DFT results

MgRh4ZnGa2 (space group P4/mmm) by r2SCAN+SOC -> near-Fermi-level density of states (DOS, window half-width ≈ 0.4 eV) 0.289 states/eV per atom
Nb4GaC2 (space group R-3m, rhombohedral), neutral missing niobium atom (site 2 of 2), 28 atoms per supercell, pure elements as reference by HSE06 (remark: doubtful: it includes the strain energy of another functional's geometry) -> defect formation enthalpy ΔH_f 3.62 eV
Ni7Sn (space group Fm-3m), Pt substituting for Ni (next to 12 Ni), 1 in 28 by PBEsol+DMFT -> largest screened d-shell local moment in the paramagnetic phase 0.287 Bohr magnetons, max. d-shell μ_inst 1.050 Bohr magnetons
Mg3Cd2HgS6 (space group Cm), neutral Cd vacancy (site 2 of 2), 36-atom cell by revTPSS -> total spin moment per cell 2 Bohr magnetons, largest on-site spin moment 0.227 Bohr magnetons
In3P2Sb (space group Cmc2_1, orthorhombic), (110) face, 4.2 Å thick film by GW (G0W0@r2SCAN) -> computed E_g 3.26 eV
CaPt5Sb (space group P-1) by HSE06 -> near-Fermi-level density of states (DOS, window half-width ≈ 0.4 eV) 0.481 states/eV per atom
Rb2AcOsO6 (space group Fm-3m, cubic), (110) face, 6.1 Å thick film by HSE06 (remark: doubtful: it includes the strain energy of another functional's geometry) -> γ_surf 0.66 J m-2
RaCd2P2 (space group P-3m1, trigonal), (11-20) face, 11.0 Å thick film by PBEsol -> computed smallest direct gap 0.445 eV
Ba3Au4Cu2 (space group C2/m, monoclinic), (010) face, 4.6 Å thick film by HSE06 -> near-Fermi-level density of states (DOS, window half-width ≈ 0.2 eV) 0.386 states/eV per atom
Ga2Al3PAs4 (space group Imm2, orthorhombic) by r2SCAN -> conduction-band effective mass 0.18 m₀
Ca2Ir2GaAl (space group C2/c), Ru substituting for Ir, 1 in 8 by HSE06 -> ΔE_sub 1.21 eV
SrCuAs (space group P-6m2, hexagonal), (11-20) face, 4.2 Å thick film by vdW-DF2 -> E_vac − E_VBM 3.46 eV
fluorite-type PtIn2, indium-site gallium, Ga doping level: 2.5% by r2SCAN -> cell parameter a 6.394 angstrom, mean dopant-site bond length (CN = 4) 2.652 angstrom, lattice volume change on a per-atom basis -0.450 %
CoNiGe4 (space group Fmmm, orthorhombic) by HSE06 -> near-Fermi-level density of states (DOS, window half-width ≈ 0.4 eV) 0.254 states/eV per atom
Mg3Y3IrAgCu (space group P3, trigonal), neutral antisite magnesium on the yttrium sublattice, 27 atoms per supercell, pure elements as reference by PBEsol -> defect formation enthalpy ΔH_f 0.80 eV
MnFe6Al5, (010)-oriented slab, t_film ≈ 12 Å, surface ∥ parent {110}_cubic, outermost Al → Sn by LDA -> computed E_g 0.00 eV
ZnMn3O7 (space group R-3), neutral Mn-on-Zn antisite, 44-atom cell, from the pure elements by r2SCAN (remark: not the ground state) -> defect formation enthalpy ΔH_f -0.66 eV
ZnTe (space group Pmmn, orthorhombic), (010) face, 6.6 Å thick film by bond-order (force field) -> γ_surf 0.38 J m-2; vs measured: ZnTe (F-43m): surface energy = 0.56 J/m² ((110) face, fracture energy, fracture experiments)
Zr6FeSn2 (space group P-62m, hexagonal), neutral tin interstitial, 27 atoms per supercell, pure elements as reference by PET-MAD-S 1.6 (machine-learned potential) -> defect formation enthalpy ΔH_f 2.20 eV
NaBaHgBi (space group F-43m), (110) surface, 11.3 Å film by PBEsol -> γ_surf 0.41 J m-2
ordered Ge0.25Si0.75 (space group Pmm2, orthorhombic) by HSE06 -> computed largest E_g near the Fermi energy 0.764 eV, computed electronic gap between occupied and empty levels 0.764 eV
TaRh2Zn (space group I4/mmm) by PBEsol -> second-order elastic constant C13 215.1 GPa, second-order elastic constant C33 327.4 GPa, second-order elastic constant C44 119.6 GPa, polycrystalline Poisson's ratio ν (Hill average) 0.334, longitudinal wave speed c_L in a polycrystal 5.262 km s⁻¹, transverse wave speed c_T in a polycrystalline solid 2.628 km s⁻¹
Al3P2Sb (space group I-4m2, tetragonal), aluminum-site germanium (next to 2 P and 2 Sb), 1-in-15 replacement by r2SCAN -> total spin moment per cell 1 Bohr magnetons, largest on-site spin moment 0.135 Bohr magnetons
LaSnSe (space group I4/mmm, tetragonal), neutral missing tin atom, 30 atoms per supercell, pure elements as reference by PBEsol -> defect formation enthalpy ΔH_f 1.15 eV